Calculated properties

Q: What does RPBE on rescaled r2SCAN geometries give for the Mo-F complex (substitutional Mo and off-center substitutional F on two Ru sites) in Ru [P63/mmc, no. 194] (96-site supercell) (remark: not checked against measurements; may include binding to the vacancy beside F; the interaction reaches far, so further shells and periodic images may matter; only an order of magnitude, with no vibrational entropy)?
A: The log10 of the equilibrium association constant K = [XY]/([X][Y]) in dilute solution at 100 °C (pair and free-solute concentrations per host atom) is 6.0 and the log10 of the equilibrium association constant K = [XY]/([X][Y]) in dilute solution at 400 °C (pair and free-solute concentrations per host atom) is 3.5.

Q: What does r²SCAN give for a pair of substitutional Mn and S atoms on the Cu sublattice of Cu [Fm-3m, no. 225] (108-site supercell) (remark: not checked against measurements; only an order of magnitude, with no vibrational entropy)?
A: The log10 of the equilibrium association constant K = [XY]/([X][Y]) in dilute solution at 100 °C (pair and free-solute concentrations per host atom) is 2.6 and the log10 of the equilibrium association constant K = [XY]/([X][Y]) in dilute solution at 400 °C (pair and free-solute concentrations per host atom) is 2.0.